{"formula": "rhombohedral BiIn3O6", "sg": "R3", "xc": "MACE-MPA-0 (machine-learned potential)", "shear modulus (Hill average) [GPa]": 50.46, "Young's modulus (Hill average) [GPa]": 134.3, "elastic constant C11 [GPa]": 224.8, "elastic constant C12 [GPa]": 124.0, "elastic constant C13 [GPa]": 90.98, "elastic constant C33 [GPa]": 158.7}